We ran derived from HSE06, and from the study of doping limits (r2SCAN+rVV10, against HSE06's band edges) on KSiTe [Fm-3] and found that its energy difference between the n-type and p-type doping limits is 1.47 eV.

When LiHF2 [R-3m] is calculated with r²SCAN, the calculated Eg is 9.16 eV.

We ran r2SCAN+rVV10, without spin-orbit coupling, at 300 K on BN [R3m] and found that its m*_DOS,e is 1.23 m_e and its hole density-of-states effective mass is 1.52 m_e.

When the ordered LiMg0.3Zn0.7N (111) surface [C222] is calculated with r²SCAN, the surface energy per unit area is 1.23 J/m².